Computed values

* Y$_2$Zn$_2$Tl (No. 127): r2SCAN enthalpy of formation -0.44 eV atom⁻¹
* CoPtPd$_2$Si$_5$ (No. 156), +3% uniaxial strain along [0001], other dimensions held: HSEsol+SOC D(E) averaged from about 0.2 eV below to about 0.2 eV above E$_F$ 0.272 states/eV per atom, total energy per atom referenced to zero strain 9.577 meV/atom, applied uniaxial stress (σ > 0 for tension) 6.588 GPa
* ordered Cd$_{0.8}$Zn$_{0.2}$S (No. 160), +1.6% biaxial strain in the (0001) plane: r2SCAN V/N 24.7 Å³/atom
* ordered AmAs$_{0.25}$P$_{0.75}$ (No. 221): HSE06 computed VBM–CBM gap 0.00 eV